Calculated properties

According to r²SCAN, a neutral Ga-on-P antisite (next to 4 Ga) in InGa2P3 (space group Pmn21) (24-atom cell) (remark: doubtful: the moment doesn't fit the electron count, so bands are partly filled on this k-mesh) has a net μ_spin per cell of 0.778 μB and a maximum atom-resolved spin moment of 0.121 μB. At the BEEF-vdW level, the neutral manganese self-interstitial in Mn3O6W (space group R-3) (40-atom cell) (remark: not the ground state) shows a net μ_spin per cell of 63 μB and a maximum atom-resolved spin moment of 4.465 μB. At the r²SCAN+D4 level, a neutral arsenic vacancy (site 3 of 5) in As5BGa4 (space group R3m) (70-atom cell) (remark: doubtful: the moment doesn't fit the electron count, so bands are partly filled on this k-mesh) shows a net μ_spin per cell of 0.778 μB and a maximum atom-resolved spin moment of 0.169 μB. At the LDA level, the neutral indium self-interstitial in InMo3S3 (space group P63/m) (28-atom cell) (remark: doubtful) shows a net μ_spin per cell of 0.000 μB and a maximum atom-resolved spin moment of 0.000 μB. According to mBEEF, a phosphorus atom occupying a sulfur lattice site (4-fold site) in LaNiS3Sc (space group P21/m) (1 in 12) (remark: doubtful: the moment doesn't fit the electron count, so bands are partly filled on this k-mesh) has a net μ_spin per cell of 0.632 μB and a maximum atom-resolved spin moment of 0.269 μB. At the r²SCAN level, a neutral antimony vacancy (next to 4 Ga) in AlGa4InSb6 (space group P2) (24-atom cell) (remark: doubtful) shows a net μ_spin per cell of 0.250 μB and a maximum atom-resolved spin moment of 0.023 μB. At the r²SCAN+D4 level, the neutral chlorine self-interstitial in Cl6LiRbTe (space group P312) (27-atom cell) shows a net μ_spin per cell of 1 μB and a maximum atom-resolved spin moment of 0.612 μB. At the r²SCAN level, a copper atom occupying a chromium lattice site in CoCrGa2Ir2Ti2 (space group P-4m2) (1 in 4) (remark: doubtful) shows a net μ_spin per cell of 14.07 μB. At the GGA-PBEsol level, an iron atom occupying a silicon lattice site in tetragonal silicon disulfide (25% Fe) (remark: doubtful: the moment doesn't fit the electron count, so bands are partly filled on this k-mesh) shows a net μ_spin per cell of 3.6 μB and a maximum atom-resolved spin moment of 2.551 μB. According to HSE, a tellurium atom occupying an antimony lattice site in CsSbSn (space group P3m1) (1 in 9) (remark: doubtful) has a net μ_spin per cell of 0.500 μB and a maximum atom-resolved spin moment of 0.040 μB. According to r²SCAN+rVV10, an indium atom occupying a lead lattice site in BaHf2O6Pb (space group Amm2) (1 in 4) has a net μ_spin per cell of 1 μB and a maximum atom-resolved spin moment of 0.225 μB. According to GGA-PBEsol, a neutral nickel vacancy (site 1 of 4) in Ge2MgNi9 (space group P4/mmm) (48-atom cell) (remark: doubtful: two programs disagree under PBEsol) has a net μ_spin per cell of 4.451 μB. At the LDA level, a boron atom occupying a silicon lattice site (site 3 of 4) in SiO2 (silicon dioxide) (space group P21/c) (1 in 16) shows a net μ_spin per cell of 1 μB and a maximum atom-resolved spin moment of 0.289 μB. According to r²SCAN, a bromine atom occupying a selenium lattice site in Cs4CuKO2Se (space group P4/mmm) (1 in 4) (remark: doubtful: the moment doesn't fit the electron count, so bands are partly filled on this k-mesh) has a net μ_spin per cell of 0.750 μB and a maximum atom-resolved spin moment of 0.006 μB. According to GGA-PBEsol, a nitrogen atom occupying an oxygen lattice site (site 2 of 2) in Ca3O6Ru (space group R-3) (1 in 24) has a net μ_spin per cell of 7 μB and a maximum atom-resolved spin moment of 1.123 μB. At the PBEsol+U level, a zinc atom occupying a cobalt lattice site in Ca3CoO6Sc (space group R-3c) (1 in 4) (remark: doubtful: the run may have ended in a false, metastable or unconverged electronic or spin state) shows a net μ_spin per cell of 7.001 μB and a maximum atom-resolved spin moment of 2.774 μB.